DFT results

crystal	space group	method	net magnetic moment μ [Bohr magnetons per atom]
Cu$_6$Ge$_2$HI$_7$	P3m1	HSE06+D3	0.00
Cs4B6Bi5Sb6	R3	HSE06	0.00